HSE06 run on Co3Cu, thin (11-20)-oriented layer, roughly 7 Å in thickness, a {110} face of the cubic parent, outermost copper substituted with platinum finished: work function φ = 4.6 eV
PBEsol run on FeIrPt6 in I4/mmm, (100) facet, thickness t = 3.9 Å finished: work function φ = 5.6 eV
HSE06 run on Ta2CoAl3 in R-3m, neutral Al-on-Ta antisite, 24-atom cell, from the pure elements (remark: doubtful: it includes the strain energy of another functional's geometry) finished: defect formation energy = 0.9 eV
PBEsol run on MgPb6S7 in P-1, Te_{S} center (site 4 of 4), 1-in-14 replacement finished: substitution energy E_sub = 0.9 eV
r2SCAN run on NaSrTa2O6 in Cmmm, neutral V_{Ta} center, supercell of 30 atoms finished: average displacement of first-nearest-neighbor atoms away from the defect site = 0.171 Å, maximum host-atom displacement Δr_max = 0.770 Å
r²SCAN+rVV10 run on LaNiO3 in R-3c, P substituting for Ni, 1 in 8 finished: density of electronic states g(E) within roughly 0.4 eV on either side of the Fermi level = 0.063 states/eV per atom, spin polarisation of the electronic states near the Fermi level = 90.53 %, total magnetization of the cell = 9 μ_B, maximum site-projected spin moment = 1.305 μ_B
LDA+SOC run on ScTe4, thin (100)-oriented layer, roughly 13 angstroms thick finished: CBM depth below vacuum = 5.0 eV
r²SCAN+rVV10 run on LiRaFeF6 in P312 (remark: doubtful: it includes the strain energy of another functional's geometry) finished: ΔHf = -3.3 eV atom⁻¹
PBEsol run on SrNi2Ga2 in Fddd, (001) facet, thickness t = 9.4 Å finished: density of electronic states g(E) within roughly 0.2 eV on either side of the Fermi level = 0.660 states/eV per atom
r2SCAN run on Ti3Ta2NbRu6 in P4mm, neutral Nb_{Ti} center (site 1 of 3), 24-atom host supercell, chemical potentials taken from the elemental phases finished: defect formation energy = 1.4 eV
MACE-MPA-0+D3(BJ) (machine-learned potential) run on Cd5S3SeTe in Imm2 finished: ΔHf = -0.6 eV atom⁻¹
PBEsol run on Zr4InC2Se in P-6m2, neutral Zr vacancy (site 2 of 2), 32-atom cell, from the pure elements finished: defect formation energy = 5.6 eV
SevenNet-l3i5+D3(BJ) (machine-learned potential) run on CaPbSn2O6 in Amm2, neutral Pb-on-Sn antisite, 30-atom cell, from the pure elements finished: defect formation energy = 2.6 eV
PBEsol run on cubic titanium trialuminide finished: mean atomic volume = 15 Å³ per atom
optB86b-vdW run on TiMo4 in R-3m, (0001) surface, 18.1 Å film (remark: doubtful: it includes the strain energy of another functional's geometry) finished: surface energy γ = 3.2 J/m^2
GFN1-xTB (tight binding) run on NbS (niobium monosulfide) in P3m1, Re_{Nb} center, 1-in-18 replacement (remark: doubtful: it relaxed to a cell whose proportions differ from the given one's by over 8%) finished: density of electronic states g(E) within roughly 0.4 eV on either side of the Fermi level = 1.522 states/eV per atom
r2SCAN run on Sr2NiTeO6 in I4/m, neutral V_{Sr} center, supercell of 30 atoms (remark: not the ground state; doubtful: the moment doesn't fit the electron count, so bands are partly filled on this k-mesh) finished: total magnetization of the cell = 7.867 μ_B, maximum site-projected spin moment = 1.846 μ_B
HSE06 run on Ba2Sr3Ca in Amm2 finished: ΔHf = 0.0 eV atom⁻¹
HSE06 run on KAg3Te2 in C2/m finished: calculated minimum direct energy gap = 1.036 eV
MS1 run on YRu2 in P6_3/mmc (remark: doubtful: it includes the strain energy of another functional's geometry) finished: ΔHf = -0.3 eV atom⁻¹
WC run on BaSiS3 in C2/m (remark: doubtful: it includes the strain energy of another functional's geometry) finished: ΔHf = -1.4 eV atom⁻¹
HSE06 run on SiO2 (silica) in I-42d, Fe_{Si} center, 25% Fe doping finished: total magnetization of the cell = 4 μ_B
r2SCAN run on Zr3SiO8 in I-42m, N substituting for O (4-fold site), 1 in 32 finished: calculated maximum gap around the Fermi energy = 2.601 eV, calculated energy gap between occupied and unoccupied states = 1.090 eV
LDA run on CoPd3 in I4/mmm, (100) surface, 5.7 Å film finished: density of electronic states g(E) within roughly 0.2 eV on either side of the Fermi level = 1.561 states/eV per atom, spin polarisation of the electronic states near the Fermi level = -61.48 %, maximum site-projected spin moment = 2.079 μ_B